DFT (PBE) predicts that HoRu3B2 [P6/mmm] has a density of 10.29 g/cm³, an energy above competing phases of -8 meV/atom and a states at Fermi level of 0.61 per eV per atom.
r2SCAN+U predicts that monoclinic Mg3Ni2Al2O8 [No. 12] has a density of 4.43 g/cm³ and an energy above competing phases of 64 meV/atom.